ScMn4P2 (P42/mnm)
functional: r2SCAN
imaginary part of the interband dielectric function at 3 eV: 14
imaginary part of the interband dielectric function at 5 eV: 8.5

BaPtAu11 (C2/m, No. 12)
functional: r2SCAN
mean net atomic charge of Ba from Bader analysis: 1.42 e
mean net atomic charge of Pt from Bader analysis: -0.22 e
mean net atomic charge of Au from Bader analysis: -0.11 e

BaZnF6 (R-3m, No. 166)
functional: r2SCAN
avg. Bader vol. (Ba): 22.5 Å³
avg. Bader vol. (Zn): 6.7 Å³
avg. Bader vol. (F): 13.8 Å³

V3W2Ru (P4/mmm, No. 123)
functional: r2SCAN
real part of the relative permittivity at 633 nm: 2.6
optical dielectric constant (imaginary part, 633 nm): 34

Ca4Ag2In (P63/mmc, No. 194)
functional: r2SCAN
nearest-neighbour Ca–Ag distance: 2.96 Å
nearest-neighbour Ca–In distance: 3.12 Å

YbPd2Ge2 (I4/mmm, No. 139)
functional: r2SCAN
volume-specific absorption cross-section σ_abs/V of a small sphere in H₂O (400–700 nm): 28 μm²/μm³
volume-specific absorption cross-section σ_abs/V of a small sphere in H₂O (700–1350 nm): 6.0 μm²/μm³

C13H14ClN5 (P-1)
functional: r²SCAN+rVV10
45 component of the elastic stiffness tensor in Voigt notation: -2.1 GPa
46 component of the elastic stiffness tensor in Voigt notation: 1.6 GPa
56 component of the elastic stiffness tensor in Voigt notation: -1.6 GPa

CsU2O4F5 (Cmcm, No. 63)
functional: r²SCAN shifted to the HSE06 gap+SOC
direct absorption edge (α = 1 μm⁻¹): 4.80 eV
theoretical onset energy in excess of the band gap E_g: 0.43 eV
direct absorption edge (α = 10 μm⁻¹): 6.19 eV
direct optical absorption coefficient α at λ = 589 nm: 0.00 per μm
η_max of an ideal 0.5 μm thick solar cell (direct transitions only): 0.0 %

Mg4TiIn5 (P4/mmm, No. 123)
functional: r2SCAN
remark: metallic, and in good metals electrons carry most of the heat
Pugh ratio (K/G): 2.48
P-wave velocity V_P: 3.93 km s⁻¹
transverse sound velocity: 2.01 km s⁻¹
mean sound velocity v_m: 2.26 km s⁻¹
Debye temperature: 240 K
lower limit of lattice thermal conductivity: 0.57 W m⁻¹ K⁻¹

Na2TbPuTe4 (P2/m)
functional: r²SCAN+rVV10
electron DOS mass m_de: 12 m_e
effective density of states for electrons at T = 300 K: 9.9e+20 cm⁻³
energy offset of the next same-spin conduction band: 0.01 eV
hole effective mass: 0.58 m_e
valence band DOS mass: 0.71 m_e
VB effective density of states at 300 K: 1.5e+19 cm⁻³

Zn4Ga5Al2 (C2/m, No. 12)
functional: r2SCAN
plasma frequency ω_p: 7.38 eV
r.m.s. Fermi speed: 10.2 ×10⁵ m/s
λ × ρ_0: 10.1 ×10⁻¹⁶ Ω m²
smallest intraband plasma frequency: 6.24 eV
maximum plasma frequency: 8.01 eV
ρλ along the most favorable axis: 8.99 ×10⁻¹⁶ Ω m²

CoGa (C2/m, No. 12)
functional: r2SCAN
largest local spin moment inside an integration sphere: 1.33 μB

La2Ir3Al5 (Ibam)
functional: r2SCAN
avg. Bader vol. (La): 21.0 Å³
avg. Bader vol. (Ir): 34.0 Å³
avg. Bader vol. (Al): 9.4 Å³

orthorhombic BaI2 (Pnma)
functional: r²SCAN shifted to the HSE06 gap+SOC
long-wavelength limit of the optical refractive index n_∞: 2.04
high-frequency dielectric constant ε_∞: 4.18
real refractive index (589 nm): 2.11
long-wavelength birefringence: 0.012
birefringence at 589 nm: 0.013
V-number: 22

YAgW2O8 (P1, No. 1)
functional: r²SCAN shifted to the HSE06 gap
589 nm refractive index along an indicatrix axis inclined at 17° to b: 2.12
refractive index at 589 nm in a direction 15° from the a axis: 2.21
n at 589 nm along the indicatrix axis 48° from the crystallographic c axis: 2.33

InSn2Te3 (Immm)
functional: r²SCAN+rVV10
intensity reflection coefficient at 450 nm: 63 %
intensity reflection coefficient at 550 nm: 70 %
intensity reflection coefficient at 633 nm: 67 %
intensity reflection coefficient at 650 nm: 66 %